Calculated properties

TiVZn₆ (P6̄m2); r2SCAN+D3(BJ); DOS near EF (about ±0.4 eV) 0.561 states/eV per atom
TaRhAl₂ (P4/mmm); PBEsol; DOS near EF (about ±0.4 eV) 0.332 states/eV per atom